[r2SCAN] triclinic ordered Na0.5Li0.5AsS2 (space group #1): elastic tensor component C24 = 0.7 GPa, elastic tensor component C25 = -0.2 GPa, elastic tensor component C26 = 0.4 GPa, elastic tensor component C34 = -0.6 GPa, elastic tensor component C35 = 0.4 GPa, elastic tensor component C36 = 0.1 GPa
[r2SCAN] monoclinic Sr4Zr4O11 (space group #6): hole effective mass mh* at 37° from the (100) normal = 0.30 mₑ, mh* (∥ b) = 0.39 mₑ, hole band mass in a direction inclined at 37° to [001] = 0.48 mₑ
[r2SCAN+U shifted to the HSE06 gap] trigonal Ba3CoRu2O9 (space group #164): calculated energy difference ΔE (absorption onset minus band gap) = 0.24 eV, lowest photon energy with direct absorption coefficient α_dir ≥ 10 μm⁻¹ = 2.44 eV, α at 589 nm (direct transitions only) = 0.00 per μm, ideal PCE at 0.5 μm absorber thickness (direct transitions only) = 16.0 %
[r2SCAN] tetragonal La2FeCoSi2 (space group #115): formation energy per atom = -0.55 eV per atom
[r2SCAN] rhombohedral SrMg2Ag2Sn2 (space group #166): real permittivity ε′ at 633 nm = 10, imaginary part of the dielectric function at 633 nm = 20
[r2SCAN] orthorhombic Cu5Au (space group #38): formation energy per atom = 0.02 eV per atom
[r2SCAN] monoclinic Na2PuSe2S (space group #12): average electron effective mass = 10.00 mₑ
[r2SCAN+rVV10] HfVSe4 (space group C2/m): saturation magnetisation μ_0M_s = 0.095 T, spin polarization at EF = 56 %
[r2SCAN+rVV10] C44H30N4 (space group P-1): calculated smallest direct gap = 1.63 eV
[r2SCAN] orthorhombic CsK2CuO2 (space group #58): calculated band gap = 1.91 eV
[r2SCAN] hexagonal TiNbGe (space group #189): average partial charge on titanium by Bader partitioning = 1.15 e, average partial charge on niobium by Bader partitioning = 0.54 e, average partial charge on germanium by Bader partitioning = -1.69 e
[r2SCAN] rhombohedral V2RuN (space group #160): volume-normalized absorption cross section of a small nanosphere in water (400–700 nm) = 7.0 μm²/μm³, volume-normalized absorption cross section of a small nanosphere in water (700–1350 nm) = 2.3 μm²/μm³
[r2SCAN] orthorhombic TaAlB4 (space group #71): absorptive part of the interband relative permittivity at 0.5 eV = 34, absorptive part of the interband relative permittivity at 0.75 eV = 33, absorptive part of the interband relative permittivity at 1 eV = 29, absorptive part of the interband relative permittivity at 1.25 eV = 25, absorptive part of the interband relative permittivity at 1.5 eV = 22, absorptive part of the interband relative permittivity at 2 eV = 17
[r2SCAN] Ag2ZrSe2S (space group C2/m): average electron effective mass = 1.70 mₑ
[r2SCAN+rVV10] monoclinic K2TiI2Br4 (space group #12): Br 4p orbital occupancy per atom = 5.4, Br 4p-band center vs. VBM (occupied states) = -1.91 eV
[r2SCAN] trigonal BiSnIrO6 (space group #163): Ir-projected spin moment magnitude from a calculation with spin-orbit coupling = 0.64 μ_B, total spin moment M_spin with spin–orbit coupling (SOC) = 1.62 μB per formula unit